{"formula": "Ba3SrIrO6", "sg": "R-3c, No. 167", "xc": "r²SCAN", "modulus of the Ir atomic spin moment with SO coupling [μ_B]": 0.12, "net spin magnetisation including spin-orbit coupling [μB per formula unit]": 0.22}
{"formula": "Ag2PdIrF8", "sg": "P-1, No. 2", "xc": "r²SCAN", "modulus of the Ir atomic spin moment with SO coupling [μ_B]": 0.23}
{"formula": "Ba2ThIrO6", "sg": "Fm-3m, No. 225", "xc": "r²SCAN", "modulus of the Ir atomic spin moment with SO coupling [μ_B]": 0.12, "net spin magnetisation including spin-orbit coupling [μB per formula unit]": 0.26}
{"formula": "RbIrF5", "sg": "C2/c, No. 15", "xc": "r²SCAN", "modulus of the Ir atomic spin moment with SO coupling [μ_B]": 0.36}
{"formula": "RhIrAsO6", "sg": "P-31c, No. 163", "xc": "r²SCAN", "modulus of the Ir atomic spin moment with SO coupling [μ_B]": 0.19}
{"formula": "HfZnAl", "sg": "Imma", "xc": "r²SCAN", "modulus of the Hf atomic spin moment with SO coupling [μ_B]": 0.18}
{"formula": "Sr2IrO4", "sg": "I4/mmm, No. 139", "xc": "r²SCAN", "modulus of the Ir atomic spin moment with SO coupling [μ_B]": 0.18, "net spin magnetisation including spin-orbit coupling [μB per formula unit]": 0.39}
{"formula": "Sr2CeIrO6", "sg": "P21/c", "xc": "r²SCAN", "modulus of the Ir atomic spin moment with SO coupling [μ_B]": 0.12, "net spin magnetisation including spin-orbit coupling [μB per formula unit]": 0.22}
{"formula": "IrH2Cl6", "sg": "C2/c, No. 15", "xc": "r2SCAN+rVV10", "modulus of the Ir atomic spin moment with SO coupling [μ_B]": 0.27}
{"formula": "MnRhSbO6", "sg": "C2/c, No. 15", "xc": "r2SCAN+U", "modulus of the Mn atomic spin moment with SO coupling [μ_B]": 3.53, "modulus of the Rh atomic spin moment with SO coupling [μ_B]": 0.43, "net spin magnetisation including spin-orbit coupling [μB per formula unit]": 3.01}
{"formula": "CePaN2Se", "sg": "Cm, No. 8", "xc": "r²SCAN", "modulus of the Ce atomic spin moment with SO coupling [μ_B]": 0.86, "net spin magnetisation including spin-orbit coupling [μB per formula unit]": 0.98}
{"formula": "Gd6PuO12", "sg": "R-3, No. 148", "xc": "r²SCAN", "modulus of the Gd atomic spin moment with SO coupling [μ_B]": 6.80, "modulus of the Pu atomic spin moment with SO coupling [μ_B]": 1.90}
{"formula": "CeRhSb", "sg": "Pnma, No. 62", "xc": "r²SCAN", "modulus of the Ce atomic spin moment with SO coupling [μ_B]": 0.82}
{"formula": "Pd2VTe6", "sg": "C2/m, No. 12", "xc": "r2SCAN+rVV10", "modulus of the V atomic spin moment with SO coupling [μ_B]": 1.97}
{"formula": "In2NpI4Br2", "sg": "C2/m, No. 12", "xc": "r2SCAN+rVV10", "modulus of the Np atomic spin moment with SO coupling [μ_B]": 2.86, "net spin magnetisation including spin-orbit coupling [μB per formula unit]": 2.89}
{"formula": "Ca2IrO4", "sg": "Pbca, No. 61", "xc": "r²SCAN", "modulus of the Ir atomic spin moment with SO coupling [μ_B]": 0.14}